{"formula": "amorphous In-Ga-Zn-O (In:Ga:Zn = 1:1:2)", "case": "Zn atom (bonded to 5 O; to 4 O without the defect; 3.55 Å from the defect) at an O vacancy holding one H (charge -1; as H on metal; the missing O was bonded to 1 In, 1 Ga and 2 Zn; nearest metals Zn at 2.0 Å, Ga at 2.0 Å, In at 2.1 Å, Zn at 2.3 Å and Zn at 3.4 Å)", "xc": "LAK on r2SCAN geometries", "remark": "such values missed their lab check; a learned potential made the glass; it may ionize in a larger cell; metals trap two of the electrons, and in HSE06 such forms are almost never as stable as charge +1; the sign means little, as η is near 1", "electric quadrupole interaction constant C_Q(⁶⁷Zn) [MHz]": 15.3}
{"formula": "melt-quenched amorphous InGaZnO4 (quench rate 270 K/ps)", "case": "Zn atom (bonded to 4 O at 1.92 to 2.09 Å), undefected host, quenched structure no. 2", "xc": "HSE06 on r2SCAN geometries", "remark": "such values missed their lab check; a learned potential made the glass; the sign means little, as η is near 1", "electric quadrupole interaction constant C_Q(⁶⁷Zn) [MHz]": -24.1}